Relaxed structures from a DFT study of these cases:
- an O vacancy with added F near the interface of amorphous ZrO2 on amorphous Al2O3
- an O vacancy near the interface of amorphous ZrO2 on amorphous Al2O3

They can include metastable forms and reference structures, such as a clean host or a free molecule. Learned potentials proposed many of the starting structures, and made any amorphous part.

A periodic cell (Al52FO157Zr40, net moment 1 μB), relaxed in r2SCAN:
250
Lattice="11 0 0 0 11 0 0 0 23.5601" pbc="T T T"
O 0.698 4.486 0.132
Al 3.273 7.116 0.094
Zr 0.02 6.538 0.17
Zr 4.617 2.214 0.411
Zr 1.107 9.443 0.365
O 9.597 3.077 0.512
O 3.73 5.383 0.539
O 7.072 7.228 0.496
O 2.307 0.125 0.564
Zr 8.126 1.759 0.816
O 10.086 8.266 1.046
Zr 8.025 8.893 1.069
Zr 4.482 9.954 1.055
O 1.664 7.541 1.274
O 4.381 7.751 1.414
O 8.616 10.905 1.398
O 7.444 4.961 1.581
O 0.838 1.915 1.651
Zr 5.366 5.75 1.844
O 6.313 9.801 1.766
O 4.342 1.019 1.976
O 5.003 3.616 1.988
O 10.222 5.842 2.108
Zr 0.01 3.781 2.152
O 0.736 9.819 2.368
O 6.967 1.568 2.568
O 3.32 9.825 2.732
Zr 2.064 0.56 2.75
O 1.641 4.302 3.024
Zr 10.658 8.059 3.048
O 8.499 8.924 3.115
O 3.953 6.088 3.326
O 6.655 6.695 3.347
Zr 3.014 7.887 3.286
Zr 8.309 5.335 3.389
Zr 7.46 10.763 3.483
Zr 5.199 2.303 3.562
O 9.512 3.596 3.576
O 1.271 7.096 3.895
O 3.305 1.52 4.099
O 9.116 0.757 4.167
O 6.964 3.899 4.188
O 9.405 6.957 4.378
O 6.029 9.548 4.433
O 0.972 0.742 4.451
Zr 2.72 4.913 4.58
O 4.425 3.791 4.68
Zr 7.451 7.929 4.855
Zr 8.381 2.502 5.023
O 10.882 8.964 4.96
O 6.534 1.401 5.122
O 3.446 8.327 5.261
Zr 10.415 10.837 5.515
O 1.805 3.366 5.628
O 7.549 5.966 5.649
O 8.43 9.733 5.598
Zr 5.854 4.721 5.917
Zr 2.346 1.406 5.957
O 1.594 5.873 6.077
O 4.2 5.902 6.123
Zr 10.888 7.137 6.058
Zr 4.814 9.522 6.146
O 4.176 0.483 6.323
O 10.051 1.971 6.294
O 10.171 5.148 6.257
O 7.701 3.459 6.708
O 6.519 8.327 6.651
O 1.306 10.872 6.761
O 4.886 3.332 7.211
Zr 0.71 4.125 7.186
Zr 2.974 6.986 7.342
O 1.121 8.117 7.374
Zr 5.789 1.487 7.485
Zr 8.497 5.262 7.529
O 9.391 7.327 7.613
Zr 7.836 9.716 7.563
O 9.935 10.444 7.569
O 7.81 0.831 7.688
O 1.578 2.339 7.934
O 6.446 5.401 7.902
O 3.771 8.81 7.931
O 5.854 10.383 7.908
Zr 9.58 1.627 8.283
O 10.005 3.748 8.435
Zr 0.77 9.864 8.434
O 1.32 5.58 8.493
O 4.084 1.068 8.947
O 3.864 6.036 8.906
Zr 5.139 4.376 9.021
O 6.246 2.536 9.206
O 10.994 0.711 9.539
O 8.386 9.259 9.488
Zr 4.334 10.064 9.541
O 8.62 5.616 9.568
O 3.294 3.667 9.745
Zr 2.297 1.823 9.788
O 2.219 10.472 9.762
Zr 9.514 7.459 9.935
O 0.18 8.645 10.032
O 8.982 2.205 10.163
Zr 2.242 5.428 10.223
O 5.702 8.502 10.294
O 5.923 0.014 10.621
O 0.922 3.803 10.648
Zr 9.66 4.111 10.633
O 2.514 7.41 10.737
Zr 5.627 1.95 11.048
O 5.605 4.133 11.069
O 10.629 6.106 11.161
Zr 7.323 9.657 11.203
Zr 10.219 0.911 11.482
O 3.729 1.674 11.482
O 3.681 9.483 11.533
Zr 4.516 7.565 11.581
O 8.496 7.888 11.62
Zr 1.624 9.065 11.629
O 1.326 1.469 11.749
O 8.256 0.35 11.952
O 8.279 4.489 12.161
O 10.25 2.8 12.274
Al 6.561 4.853 12.296
O 6.232 6.585 12.322
O 10.948 10.131 12.313
Al 0.957 3.263 12.36
F 3.176 5.726 12.466
Al 2.753 1.253 12.921
O 6.475 2.12 12.904
Al 10.814 6.312 12.921
Al 7.635 7.38 13.156
O 1.162 7.486 13.171
O 6.998 9.12 13.187
O 0.714 4.82 13.296
O 2.102 10.48 13.443
Al 8.114 1.362 13.515
O 2.237 2.911 13.577
O 9.136 6.343 13.729
O 4.244 0.668 13.84
O 9.829 0.779 13.86
Al 2.649 6.611 13.938
O 3.691 8.141 13.927
O 6.626 4.618 14.06
Al 0.308 10.689 14.083
Al 8.418 4.573 14.15
Al 5.627 1.567 14.383
Al 3.617 10.037 14.399
O 8.652 2.841 14.456
O 7.025 0.493 14.717
O 4.367 5.872 14.691
Al 6.863 9.726 14.846
Al 1.52 4.06 14.886
O 6.802 7.313 14.927
O 0.85 1.195 15.109
Al 10.22 2.129 15.106
Al 4.965 7.523 15.17
Al 5.403 4.623 15.315
O 1.937 5.807 15.353
O 5.175 9.479 15.389
O 10.797 9.642 15.412
O 10.829 3.819 15.537
O 5.212 2.835 15.553
O 8.216 9.184 15.843
O 3.041 10.731 15.948
O 8.423 5.205 15.981
Al 8.205 7.308 16.107
Al 2.191 1.296 16.241
O 2.393 3.164 16.201
O 9.976 7.076 16.408
O 9.611 1.216 16.503
Al 10.22 5.172 16.638
Al 9.315 10.418 16.556
Al 0.047 8.454 16.698
O 4.334 7.405 16.827
O 5.837 4.893 17.07
Al 2.205 6.218 17.076
Al 4.33 10.274 17.175
Al 5.475 2.4 17.317
O 5.246 0.731 17.378
O 1.615 7.905 17.355
O 7.217 2.833 17.536
Al 7.625 4.638 17.509
O 0.669 5.49 17.597
O 7.354 7.151 17.687
Al 8.485 1.647 17.755
O 10.336 9.688 17.828
O 8.007 10.964 17.819
O 2.458 1.504 17.951
Al 2.515 3.347 17.992
Al 5.612 7.62 18
O 9.535 4.334 18.113
O 3.17 5.164 18.12
O 5.552 9.348 18.193
O 2.972 10.045 18.402
O 4.384 3.142 18.588
Al 4.891 4.964 18.65
Al 2.12 8.641 18.892
Al 6.91 10.195 18.919
O 1.127 3.515 19.148
O 9.104 2.032 19.33
Al 0.106 5.023 19.26
O 7.576 5.092 19.254
O 5.298 6.578 19.361
Al 10.669 10.353 19.437
Al 2.663 0.474 19.461
Al 7.994 6.921 19.463
O 9.727 6.802 19.668
O 7.668 8.804 19.715
O 0.836 0.599 19.759
Al 8.771 3.809 19.777
O 0.659 8.957 19.846
O 1.106 6.207 20.193
O 3.031 7.891 20.169
O 6.671 0.397 20.27
Al 0.965 2.275 20.397
O 2.721 1.975 20.475
O 5.312 4.416 20.456
Al 3.947 3.191 20.589
Al 10.991 7.522 20.612
O 9.418 10.76 20.578
Al 8.231 1.253 20.719
O 10.209 4.214 20.745
O 3.72 10.604 20.766
Al 2.677 6.284 21.017
O 7.792 3.014 21.05
Al 5.692 6.059 21.185
O 7.253 6.914 21.188
Al 5.251 0.251 21.443
O 2.953 4.5 21.351
Al 7.231 8.652 21.421
Al 3.944 8.846 21.391
O 5.035 2.197 21.598
O 5.645 9.331 21.684
Al 6.346 3.437 21.856
O 4.302 6.93 21.941
O 0.411 2.389 22.096
O 0.047 8.05 22.308
Al 9.494 10.603 22.333
O 8.428 0.986 22.486
Al 10.313 3.833 22.554
O 6.341 5.045 22.61
O 8.379 9.262 22.601
O 1.933 6.332 22.669
O 9.392 5.488 22.938
O 3.095 8.902 23.042
Al 2.464 4.522 23.12
O 0.041 10.939 23.059
O 5.089 0.312 23.22
O 2.733 2.748 23.433
Al 1.242 1.505 23.482
O 6.562 2.671 23.503
Al 7.725 5.689 23.508

A periodic cell (Al52FO157Zr40, net moment 1 μB), relaxed in r2SCAN:
250
Lattice="11 0 0 0 11 0 0 0 23.5601" pbc="T T T"
O 0.684 4.498 0.135
Al 3.266 7.121 0.083
Zr 0.002 6.549 0.155
Zr 4.598 2.235 0.41
Zr 1.089 9.46 0.378
O 9.584 3.082 0.518
O 3.708 5.393 0.544
O 7.062 7.234 0.509
O 2.292 0.139 0.562
Zr 8.101 1.775 0.807
O 10.078 8.273 1.047
Zr 4.471 9.965 1.046
Zr 8.023 8.899 1.059
O 1.629 7.543 1.285
O 4.362 7.749 1.418
O 8.588 10.916 1.383
O 7.425 4.963 1.587
O 0.839 1.926 1.657
O 6.298 9.798 1.767
Zr 5.346 5.761 1.869
O 4.311 1.051 1.983
O 4.987 3.64 1.988
O 10.218 5.841 2.108
Zr 0.008 3.786 2.153
O 0.745 9.819 2.38
O 6.943 1.575 2.566
O 3.32 9.841 2.718
Zr 2.086 0.581 2.759
Zr 10.668 8.026 3.045
O 1.614 4.262 3.11
O 8.5 8.922 3.108
Zr 2.996 7.895 3.273
Zr 8.304 5.324 3.393
O 3.946 6.103 3.373
O 6.646 6.68 3.369
Zr 7.436 10.762 3.464
Zr 5.198 2.354 3.574
O 9.514 3.588 3.577
O 1.275 7.03 3.923
O 3.338 1.537 4.141
O 9.107 0.716 4.156
O 6.96 3.877 4.181
O 9.424 6.945 4.378
O 0.996 0.759 4.46
O 6.063 9.543 4.461
Zr 2.678 4.952 4.625
O 4.432 3.885 4.671
Zr 7.488 7.921 4.853
O 10.936 8.945 4.943
Zr 8.403 2.474 5.014
O 6.54 1.39 5.134
O 3.474 8.333 5.186
Zr 10.432 10.814 5.511
O 7.599 5.936 5.638
O 8.483 9.673 5.624
O 1.878 3.387 5.739
Zr 5.893 4.72 5.927
Zr 2.361 1.379 5.978
Zr 10.947 7.158 6.074
O 1.639 5.908 6.18
Zr 4.824 9.429 6.16
O 10.038 1.899 6.284
O 10.265 5.183 6.332
O 4.165 0.393 6.378
O 4.206 5.854 6.445
O 7.749 3.473 6.675
O 6.556 8.264 6.65
O 1.335 10.807 6.739
O 4.975 3.256 7.138
Zr 0.797 4.136 7.32
Zr 5.863 1.41 7.417
Zr 8.552 5.254 7.528
O 1.145 8.077 7.474
O 9.994 10.399 7.546
Zr 2.934 6.868 7.617
O 9.406 7.372 7.629
Zr 7.913 9.62 7.58
O 7.872 0.753 7.685
O 6.488 5.389 7.913
O 5.917 10.315 7.915
O 1.529 2.247 7.966
O 3.808 8.714 7.965
Zr 9.616 1.578 8.289
O 9.997 3.725 8.415
Zr 0.829 9.895 8.467
O 1.61 5.481 8.615
O 4.284 1.106 9.03
Zr 5.209 4.269 8.959
O 6.368 2.481 9.085
O 4.017 6.249 9.496
O 8.545 9.269 9.528
Zr 4.4 10.042 9.496
O 10.909 0.565 9.587
O 3.355 3.66 9.596
O 8.701 5.65 9.569
O 2.333 10.653 9.581
Zr 2.391 1.825 9.795
Zr 9.611 7.45 9.964
O 9.023 2.19 10.188
O 0.446 8.534 10.151
O 5.851 8.485 10.236
O 0.783 3.694 10.543
Zr 9.636 4.082 10.649
Zr 2.246 5.222 10.627
O 5.89 10.918 10.749
Zr 5.674 1.893 10.935
O 5.964 4.024 10.853
O 10.672 6.082 11.197
Zr 4.621 7.227 11.193
O 3.55 9.059 11.185
Zr 7.39 9.624 11.204
Zr 10.229 0.922 11.516
O 3.781 1.743 11.505
O 8.578 7.867 11.646
O 1.369 1.458 11.713
O 8.255 0.359 11.937
F 4.064 5.125 11.878
O 2.598 6.919 11.944
Zr 1.554 8.892 11.874
O 8.31 4.471 12.214
O 6.297 6.549 12.212
Al 1.018 3.23 12.309
Al 6.562 4.788 12.262
O 10.947 10.133 12.343
O 10.303 2.819 12.358
Al 2.777 1.259 12.907
O 6.449 2.126 12.856
Al 10.737 6.3 12.961
O 0.945 4.923 13.146
Al 7.618 7.356 13.146
O 6.994 9.095 13.166
O 0.835 7.627 13.414
O 2.102 10.492 13.421
Al 8.073 1.358 13.502
O 2.221 2.873 13.607
O 4.237 0.637 13.821
O 9.089 6.313 13.759
Al 2.514 6.73 13.832
O 9.794 0.782 13.854
O 6.576 4.622 14.033
O 3.469 8.263 14.134
Al 0.279 10.713 14.107
Al 8.369 4.555 14.165
Al 5.598 1.584 14.33
O 8.586 2.824 14.472
O 4.303 5.918 14.517
Al 3.569 10.065 14.475
O 6.98 0.489 14.686
Al 1.546 4.11 14.846
Al 6.825 9.719 14.827
O 6.734 7.317 14.904
O 0.812 1.214 15.112
Al 10.189 2.159 15.066
Al 4.854 7.553 15.145
Al 5.313 4.659 15.243
O 1.931 5.855 15.312
O 10.799 3.904 15.395
O 5.152 9.498 15.419
O 10.76 9.684 15.435
O 5.152 2.846 15.51
O 8.184 9.193 15.825
O 8.382 5.212 15.971
O 3.023 10.822 15.978
Al 8.154 7.323 16.084
Al 2.142 1.359 16.247
O 2.343 3.216 16.203
O 9.928 7.093 16.403
O 9.589 1.249 16.486
Al 9.284 10.439 16.543
Al 10.196 5.202 16.608
Al 0.003 8.467 16.697
O 4.276 7.345 16.814
O 5.769 4.899 17.019
Al 2.208 6.264 17.037
Al 4.301 10.335 17.201
Al 5.436 2.441 17.287
O 5.239 0.768 17.442
O 1.576 7.936 17.355
O 7.181 2.861 17.503
Al 7.567 4.66 17.477
O 0.66 5.508 17.555
Al 8.446 1.671 17.726
O 7.302 7.161 17.662
O 10.286 9.701 17.833
O 7.965 10.988 17.788
O 2.422 1.552 17.955
Al 2.478 3.397 17.994
Al 5.56 7.627 17.973
O 9.531 4.356 18.093
O 3.13 5.196 18.121
O 5.498 9.354 18.182
O 2.933 10.078 18.406
O 4.351 3.175 18.578
Al 4.852 4.987 18.63
Al 2.083 8.668 18.892
Al 6.86 10.227 18.887
O 1.097 3.547 19.149
Al 0.075 5.05 19.226
O 7.546 5.108 19.219
O 9.059 2.05 19.304
O 5.265 6.594 19.346
Al 7.957 6.946 19.435
Al 10.636 10.379 19.429
Al 2.627 0.507 19.462
O 9.691 6.824 19.646
O 7.63 8.835 19.685
O 0.801 0.63 19.755
Al 8.747 3.828 19.753
O 0.625 8.984 19.848
O 1.071 6.229 20.179
O 2.999 7.915 20.166
O 6.642 0.411 20.264
Al 0.933 2.307 20.395
O 5.289 4.436 20.448
O 2.689 2.002 20.479
Al 3.924 3.212 20.578
Al 10.953 7.541 20.597
O 9.389 10.785 20.573
Al 8.2 1.273 20.704
O 10.181 4.225 20.735
O 3.69 10.628 20.771
O 7.766 3.036 21.035
Al 2.644 6.303 21.002
Al 5.669 6.079 21.172
O 7.224 6.943 21.161
O 2.929 4.522 21.342
Al 5.226 0.273 21.441
Al 7.206 8.682 21.394
Al 3.917 8.867 21.388
O 5.01 2.217 21.594
O 5.618 9.351 21.685
Al 6.322 3.459 21.844
O 4.278 6.946 21.934
O 0.387 2.404 22.099
O 0.014 8.053 22.298
Al 9.469 10.625 22.328
O 8.403 1.01 22.477
Al 10.287 3.843 22.549
O 6.327 5.068 22.597
O 8.356 9.277 22.588
O 1.914 6.349 22.665
O 9.368 5.491 22.941
Al 2.447 4.537 23.111
O 3.077 8.911 23.05
O 0.018 10.948 23.063
O 5.079 0.336 23.223
O 2.716 2.764 23.428
Al 1.226 1.517 23.481
O 6.542 2.697 23.497
Al 7.703 5.692 23.516

A periodic cell (Al52FO157Zr40, charge -1), relaxed in r2SCAN:
250
Lattice="11 0 0 0 11 0 0 0 23.5601" pbc="T T T"
O 0.707 4.484 0.138
Al 3.279 7.114 0.097
Zr 0.03 6.538 0.173
Zr 4.62 2.209 0.407
Zr 1.109 9.437 0.404
O 9.603 3.073 0.509
O 3.729 5.38 0.541
O 7.109 7.241 0.481
O 2.306 0.119 0.584
Zr 8.128 1.759 0.822
O 10.123 8.257 1.078
Zr 8.062 8.891 1.075
Zr 4.489 9.95 1.06
O 1.692 7.53 1.261
O 4.394 7.738 1.422
O 8.631 10.902 1.359
O 7.439 4.959 1.592
O 0.841 1.909 1.655
O 6.327 9.799 1.755
Zr 5.35 5.736 1.877
O 4.345 1.022 1.98
O 4.996 3.61 1.975
O 10.237 5.839 2.127
Zr 0.011 3.775 2.161
O 0.761 9.784 2.412
O 6.963 1.561 2.564
O 3.339 9.828 2.735
Zr 2.065 0.556 2.773
O 1.623 4.272 3.074
Zr 10.677 7.983 3.104
O 8.492 8.913 3.121
O 6.652 6.689 3.343
Zr 3.031 7.878 3.29
Zr 8.288 5.315 3.418
O 3.962 6.079 3.367
Zr 7.425 10.738 3.483
Zr 5.177 2.317 3.561
O 9.489 3.566 3.554
O 1.325 7.003 3.879
O 9.111 0.7 4.118
O 3.284 1.544 4.104
O 6.926 3.864 4.163
O 9.381 6.937 4.397
O 6.013 9.515 4.431
O 0.967 0.755 4.47
Zr 2.635 4.961 4.647
O 4.375 3.818 4.653
Zr 7.438 7.912 4.87
Zr 8.374 2.44 4.984
O 10.902 8.901 4.996
O 6.531 1.342 5.097
O 3.439 8.321 5.252
Zr 10.412 10.807 5.509
O 7.503 5.92 5.636
O 8.42 9.708 5.604
O 1.784 3.43 5.701
Zr 5.83 4.656 5.905
Zr 2.331 1.454 5.983
O 10.104 5.157 6.241
O 1.541 5.932 6.223
O 4.167 5.852 6.23
Zr 10.804 7.139 6.213
Zr 4.795 9.513 6.151
O 4.173 0.472 6.29
O 9.948 1.855 6.253
O 7.601 3.39 6.664
O 6.485 8.3 6.651
O 1.323 10.894 6.78
O 4.823 3.238 7.163
Zr 0.688 4.249 7.318
Zr 5.814 1.452 7.444
Zr 3.026 6.977 7.405
Zr 8.441 5.178 7.524
O 1.141 8.124 7.451
O 9.222 7.401 7.585
Zr 7.847 9.648 7.581
O 9.963 10.386 7.554
O 7.816 0.773 7.741
O 1.452 2.337 7.941
O 6.365 5.302 7.885
O 5.847 10.376 7.897
O 3.766 8.837 7.98
Zr 9.598 1.568 8.28
O 9.853 3.654 8.358
Zr 0.801 9.866 8.457
O 0.211 5.823 8.748
O 4.028 1.064 8.885
Zr 5.016 4.268 8.978
O 6.203 2.519 9.202
O 4.067 6.197 9.277
O 8.455 9.266 9.486
Zr 4.341 10.106 9.54
O 0.01 0.689 9.556
O 8.498 5.574 9.551
O 3.14 3.709 9.65
Zr 2.252 1.832 9.756
O 2.232 10.457 9.846
Zr 1.859 5.48 9.909
Zr 9.571 7.362 9.854
O 5.794 8.511 10.142
O 0.136 8.697 10.068
O 8.978 2.159 10.17
O 0.797 3.771 10.565
Zr 9.597 4.112 10.582
O 2.297 7.338 10.575
O 5.901 10.995 10.655
O 5.501 4.125 11.049
Zr 4.49 7.3 11.002
Zr 5.662 1.935 11.075
O 10.526 6.067 11.225
Zr 7.364 9.626 11.164
O 3.75 1.671 11.441
O 3.724 9.154 11.445
Zr 10.216 0.935 11.489
O 8.456 7.832 11.551
Zr 1.588 9.008 11.609
O 1.33 1.523 11.731
O 8.251 0.349 11.954
O 8.203 4.468 12.133
O 6.133 6.593 12.196
O 10.234 2.83 12.285
Al 0.948 3.307 12.315
Al 6.489 4.858 12.255
O 10.964 10.148 12.315
F 3.32 5.967 12.412
Al 2.764 1.289 12.893
O 6.482 2.143 12.924
Al 10.787 6.314 12.94
Al 7.562 7.363 13.077
O 1.141 7.503 13.13
O 7.004 9.116 13.149
O 0.741 4.847 13.275
O 2.133 10.521 13.39
Al 8.117 1.361 13.513
O 2.251 2.949 13.541
O 9.088 6.339 13.719
O 4.254 0.687 13.826
O 9.837 0.795 13.852
Al 2.676 6.685 13.923
O 6.587 4.664 14.03
Al 8.377 4.576 14.105
Al 0.333 10.712 14.063
O 3.544 8.239 14.178
Al 5.636 1.567 14.396
Al 3.593 10.064 14.427
O 8.636 2.853 14.457
O 7.035 0.485 14.707
O 4.353 5.911 14.717
Al 6.873 9.705 14.818
Al 1.531 4.095 14.851
O 6.766 7.349 14.9
O 0.863 1.224 15.086
Al 10.224 2.154 15.083
Al 4.918 7.575 15.203
Al 5.389 4.655 15.309
O 1.927 5.845 15.323
O 5.202 9.532 15.432
O 10.826 9.665 15.4
O 10.837 3.84 15.511
O 5.224 2.854 15.551
O 8.239 9.187 15.819
O 8.411 5.221 15.965
O 3.054 10.794 15.957
Al 8.203 7.304 16.059
Al 2.193 1.341 16.23
O 2.397 3.202 16.185
O 9.984 7.084 16.376
O 9.625 1.233 16.487
Al 9.326 10.43 16.536
Al 10.225 5.185 16.614
Al 0.053 8.464 16.68
O 4.339 7.422 16.874
Al 2.213 6.241 17.049
O 5.838 4.899 17.069
Al 4.361 10.3 17.163
Al 5.484 2.432 17.317
O 5.259 0.764 17.404
O 1.615 7.921 17.353
O 7.231 2.85 17.535
Al 7.63 4.657 17.499
O 0.677 5.502 17.579
Al 8.499 1.661 17.742
O 7.369 7.164 17.669
O 10.342 9.698 17.816
O 8.022 10.977 17.808
O 2.453 1.538 17.943
Al 2.512 3.379 17.981
Al 5.634 7.645 18.013
O 9.544 4.349 18.098
O 3.171 5.188 18.11
O 5.569 9.373 18.208
O 2.988 10.062 18.39
O 4.383 3.168 18.588
Al 4.891 4.99 18.644
Al 2.138 8.655 18.883
Al 6.933 10.211 18.917
O 1.132 3.535 19.148
Al 0.109 5.045 19.247
O 7.59 5.107 19.245
O 9.118 2.043 19.319
Al 2.673 0.49 19.444
O 5.317 6.593 19.366
Al 10.68 10.362 19.427
Al 8.012 6.933 19.45
O 0.846 0.611 19.746
O 9.747 6.806 19.655
O 7.692 8.816 19.709
Al 8.781 3.82 19.767
O 0.672 8.967 19.84
O 1.12 6.217 20.185
O 3.04 7.902 20.168
O 6.69 0.406 20.271
Al 0.974 2.286 20.391
O 2.729 1.984 20.468
O 5.322 4.428 20.452
Al 3.959 3.199 20.575
Al 0.006 7.531 20.608
O 9.436 10.773 20.576
Al 8.247 1.266 20.713
O 10.214 4.225 20.742
O 3.729 10.613 20.761
O 7.796 3.024 21.035
Al 2.69 6.29 21.013
Al 5.711 6.068 21.184
O 7.271 6.924 21.174
O 2.963 4.503 21.345
Al 5.262 0.256 21.437
Al 7.251 8.658 21.419
Al 3.954 8.854 21.392
O 5.045 2.201 21.587
O 5.66 9.336 21.672
Al 6.355 3.442 21.852
O 4.313 6.931 21.939
O 0.418 2.39 22.092
O 0.046 8.042 22.309
Al 9.504 10.618 22.337
O 8.442 1.004 22.478
Al 10.319 3.834 22.554
O 6.362 5.05 22.602
O 8.402 9.266 22.595
O 1.94 6.329 22.661
O 9.4 5.483 22.95
O 3.111 8.904 23.048
Al 2.47 4.519 23.115
O 0.055 10.934 23.064
O 5.087 0.31 23.215
O 2.736 2.742 23.427
Al 1.243 1.497 23.486
O 6.566 2.67 23.496
Al 7.733 5.685 23.526
